Simulation summary

tetragonal Ag2 Mg1 S4 Sn1 (space group I-4, no. 82) by PET-OMat-S (machine-learned potential) -> C44 19.57 GPa, Hill-averaged Poisson ratio 0.369, longitudinal sound velocity vl (polycrystalline) 4.125 km s⁻¹, polycrystalline transverse sound velocity 1.878 km s⁻¹, Debye temperature (elastic) 217.3 K
Cd8S6SeTe (space group R3m) by PET-OMAD-S (machine-learned potential) -> C44 14.32 GPa, Hill-averaged Poisson ratio 0.368, longitudinal sound velocity vl (polycrystalline) 3.877 km s⁻¹, polycrystalline transverse sound velocity 1.772 km s⁻¹, Debye temperature (elastic) 200.2 K
tetragonal Ag1 Cu2 Ir1 (space group P4/mmm, no. 123) by PET-OMat-S (machine-learned potential) -> C44 74.61 GPa, Hill-averaged Poisson ratio 0.342, longitudinal sound velocity vl (polycrystalline) 4.251 km s⁻¹, polycrystalline transverse sound velocity 2.084 km s⁻¹, Debye temperature (elastic) 289.1 K
rhombohedral Cd5 S2 Se2 Te1 (space group R3m, no. 160) by GGA-PBEsol -> C44 12.91 GPa, Hill-averaged Poisson ratio 0.366, longitudinal sound velocity vl (polycrystalline) 3.641 km s⁻¹, polycrystalline transverse sound velocity 1.672 km s⁻¹, Debye temperature (elastic) 185.1 K
Cd2SePo (space group I-42d) by GGA-PBEsol -> C44 17.96 GPa, frequency of the highest optical mode at Γ in the computed cell 178.8 cm^-1, Hill-averaged Poisson ratio 0.366, longitudinal sound velocity vl (polycrystalline) 3.025 km s⁻¹, polycrystalline transverse sound velocity 1.391 km s⁻¹, Debye temperature (elastic) 146.3 K
tetragonal Pt2 Zn1 Zr1 (space group P4/mmm, no. 123) by SevenNet-0 (machine-learned potential) -> C44 62.30 GPa, Hill-averaged Poisson ratio 0.387, longitudinal sound velocity vl (polycrystalline) 4.375 km s⁻¹, polycrystalline transverse sound velocity 1.881 km s⁻¹, Debye temperature (elastic) 247.7 K
cubic Au3 V1 (space group Pm-3m, no. 221) by HSE -> C44 40.53 GPa, max. atomic spin moment ms 2.739 μ_B, Hill-averaged Poisson ratio 0.381, longitudinal sound velocity vl (polycrystalline) 3.383 km s⁻¹, polycrystalline transverse sound velocity 1.486 km s⁻¹, Debye temperature (elastic) 192.4 K
GdAuF6 (space group R-3) by GGA-PBEsol -> C44 19.42 GPa, max. atomic spin moment ms 6.784 μ_B, Hill-averaged Poisson ratio -0.032, longitudinal sound velocity vl (polycrystalline) 2.010 km s⁻¹, polycrystalline transverse sound velocity 1.443 km s⁻¹, Debye temperature (elastic) 176.9 K
Zr2ZnIn (space group I4/mmm) by MACE-MPA-0 (machine-learned potential) -> C44 73.10 GPa, Hill-averaged Poisson ratio 0.300, longitudinal sound velocity vl (polycrystalline) 4.433 km s⁻¹, polycrystalline transverse sound velocity 2.367 km s⁻¹, Debye temperature (elastic) 288.1 K
tetragonal Ge1 Ir2 Ni2 Si1 (space group P4mm, no. 99) by PET-OMat-S (machine-learned potential) -> C44 70.02 GPa, Hill-averaged Poisson ratio 0.356, longitudinal sound velocity vl (polycrystalline) 4.896 km s⁻¹, polycrystalline transverse sound velocity 2.312 km s⁻¹, Debye temperature (elastic) 328.9 K
Ga3Al2N2As3 (space group R3m) by SevenNet-l3i5 (machine-learned potential) -> C44 22.43 GPa, Hill-averaged Poisson ratio 0.359, empirical Vickers hardness estimate 3.760 GPa, longitudinal sound velocity vl (polycrystalline) 4.930 km s⁻¹, polycrystalline transverse sound velocity 2.313 km s⁻¹, Debye temperature (elastic) 293.6 K
tetragonal Ag1 B1 O4 Zn2 (space group I-42m, no. 121) by PET-OMat-S (machine-learned potential) -> C44 55.90 GPa, Hill-averaged Poisson ratio 0.357, longitudinal sound velocity vl (polycrystalline) 5.817 km s⁻¹, polycrystalline transverse sound velocity 2.743 km s⁻¹, Debye temperature (elastic) 415.5 K
cubic Al1 Mn1 Ni1 Ru1 (space group F-43m, no. 216) by HSE -> C44 117.7 GPa, max. atomic spin moment ms 3.986 μ_B, Hill-averaged Poisson ratio 0.255, longitudinal sound velocity vl (polycrystalline) 6.143 km s⁻¹, polycrystalline transverse sound velocity 3.523 km s⁻¹, Debye temperature (elastic) 495.9 K
cubic Cs2 H6 K1 Ru1 (space group Fm-3m, no. 225) by GGA-PBEsol -> C44 15.00 GPa, max. atomic spin moment ms 0.929 μ_B, Hill-averaged Poisson ratio 0.259, longitudinal sound velocity vl (polycrystalline) 3.189 km s⁻¹, polycrystalline transverse sound velocity 1.818 km s⁻¹, Debye temperature (elastic) 233.8 K
tetragonal F4 Ga2 V1 (space group I4/mmm, no. 139) by MACE-MPA-0 (machine-learned potential) -> C44 14.20 GPa, Hill-averaged Poisson ratio 0.272, longitudinal sound velocity vl (polycrystalline) 4.792 km s⁻¹, polycrystalline transverse sound velocity 2.683 km s⁻¹, Debye temperature (elastic) 339.7 K
rhombohedral Lu2 Sb1 Te1 (space group R3m, no. 160) by PET-MAD-S 1.6 (machine-learned potential) -> C44 51.84 GPa, Hill-averaged Poisson ratio 0.256, longitudinal sound velocity vl (polycrystalline) 3.616 km s⁻¹, polycrystalline transverse sound velocity 2.072 km s⁻¹, Debye temperature (elastic) 226.5 K
SrZrPt2 (space group P4/mmm) by PET-OMat-S (machine-learned potential) -> C44 24.72 GPa, Hill-averaged Poisson ratio 0.327, longitudinal sound velocity vl (polycrystalline) 3.479 km s⁻¹, polycrystalline transverse sound velocity 1.763 km s⁻¹, Debye temperature (elastic) 209.3 K
tetragonal As2 Cs1 Mg2 Na1 (space group P4mm, no. 99) by MACE-MPA-0 (machine-learned potential) -> C44 8.57 GPa, Hill-averaged Poisson ratio 0.246, longitudinal sound velocity vl (polycrystalline) 3.402 km s⁻¹, polycrystalline transverse sound velocity 1.975 km s⁻¹, Debye temperature (elastic) 208.9 K
tetragonal Al3 W2 (space group P4/m, no. 83) by PET-MAD-S 1.6 (machine-learned potential) -> C44 84.62 GPa, Hill-averaged Poisson ratio 0.378, longitudinal sound velocity vl (polycrystalline) 4.688 km s⁻¹, polycrystalline transverse sound velocity 2.073 km s⁻¹, Debye temperature (elastic) 282.0 K
tetragonal Cd1 Ga1 Pt2 (space group P4/mmm, no. 123) by PET-OMAD-S (machine-learned potential) -> C44 49.23 GPa, Hill-averaged Poisson ratio 0.375, longitudinal sound velocity vl (polycrystalline) 3.810 km s⁻¹, polycrystalline transverse sound velocity 1.705 km s⁻¹, Debye temperature (elastic) 229.2 K
trigonal Hg6 S1 Se4 Te1 (space group P3m1, no. 156) by GGA-PBEsol -> C44 11.67 GPa, Hill-averaged Poisson ratio 0.374, longitudinal sound velocity vl (polycrystalline) 2.926 km s⁻¹, polycrystalline transverse sound velocity 1.312 km s⁻¹, Debye temperature (elastic) 143.1 K
tetragonal Ag1 B1 Co2 O4 (space group I-42m, no. 121) by GGA-PBEsol (remark: not the ground state) -> C44 50.10 GPa, max. atomic spin moment ms 2.395 μ_B, Hill-averaged Poisson ratio 0.389, longitudinal sound velocity vl (polycrystalline) 6.098 km s⁻¹, polycrystalline transverse sound velocity 2.598 km s⁻¹, Debye temperature (elastic) 404.4 K
trigonal Ge1 In2 S1 Te2 (space group P3m1, no. 156) by SevenNet-0 (machine-learned potential) -> C44 10.10 GPa, Hill-averaged Poisson ratio 0.325, longitudinal sound velocity vl (polycrystalline) 2.760 km s⁻¹, polycrystalline transverse sound velocity 1.405 km s⁻¹, Debye temperature (elastic) 153.5 K
tetragonal Al1 Cu1 Hg2 Se4 (space group I-4, no. 82) by PET-MAD-S 1.6 (machine-learned potential) -> C44 27.12 GPa, Hill-averaged Poisson ratio 0.351, longitudinal sound velocity vl (polycrystalline) 3.494 km s⁻¹, polycrystalline transverse sound velocity 1.674 km s⁻¹, Debye temperature (elastic) 190.9 K
Al7N3Sb4 (space group R3) by PET-OMat-S (machine-learned potential) -> C44 23.97 GPa, Hill-averaged Poisson ratio 0.302, longitudinal sound velocity vl (polycrystalline) 5.387 km s⁻¹, polycrystalline transverse sound velocity 2.868 km s⁻¹, Debye temperature (elastic) 357.2 K
Cd6ZnTe7 (space group R3m) by Stillinger-Weber (force field) -> C44 17.44 GPa, Hill-averaged Poisson ratio 0.305, longitudinal sound velocity vl (polycrystalline) 3.482 km s⁻¹, polycrystalline transverse sound velocity 1.844 km s⁻¹, Debye temperature (elastic) 191.2 K
Na2TlBiI6 (space group R3) by PET-OMat-S (machine-learned potential) -> C44 5.35 GPa, Hill-averaged Poisson ratio 0.342, longitudinal sound velocity vl (polycrystalline) 1.958 km s⁻¹, polycrystalline transverse sound velocity 0.960 km s⁻¹, Debye temperature (elastic) 91.02 K
tetragonal Ag3 Au4 (space group I4/mmm, no. 139) by SevenNet-l3i5 (machine-learned potential) -> C44 17.53 GPa, Hill-averaged Poisson ratio 0.431, longitudinal sound velocity vl (polycrystalline) 3.097 km s⁻¹, polycrystalline transverse sound velocity 1.078 km s⁻¹, Debye temperature (elastic) 138.9 K
Nb3Mo3IrAl (space group R3) by MACE-MPA-0 (machine-learned potential) -> C44 95.96 GPa, Hill-averaged Poisson ratio 0.323, longitudinal sound velocity vl (polycrystalline) 5.324 km s⁻¹, polycrystalline transverse sound velocity 2.724 km s⁻¹, Debye temperature (elastic) 357.8 K
HfTiMn4 (space group F-43m) by GGA-PBEsol -> C44 70.38 GPa, max. atomic spin moment ms 0.677 μ_B, Hill-averaged Poisson ratio 0.367, longitudinal sound velocity vl (polycrystalline) 5.625 km s⁻¹, polycrystalline transverse sound velocity 2.582 km s⁻¹, Debye temperature (elastic) 369.0 K
tetragonal Au1 Hf2 W1 (space group P4/mmm, no. 123) by PET-OMat-S (machine-learned potential) -> C44 63.59 GPa, Hill-averaged Poisson ratio 0.348, longitudinal sound velocity vl (polycrystalline) 3.704 km s⁻¹, polycrystalline transverse sound velocity 1.790 km s⁻¹, Debye temperature (elastic) 224.2 K
CsCl-type CoGa by r²SCAN -> C44 124.7 GPa, Hill-averaged Poisson ratio 0.319, longitudinal sound velocity vl (polycrystalline) 5.795 km s⁻¹, polycrystalline transverse sound velocity 2.988 km s⁻¹, Debye temperature (elastic) 441.3 K